Ti3Ta (space group Fm-3m, No. 225) was studied in EAM (force field) (remark: doubtful: the cell and its end members may not have kept one structure), where its ΔE_mix vs. Im-3m Ta and Im-3m Ti equals 124.7 meV/atom.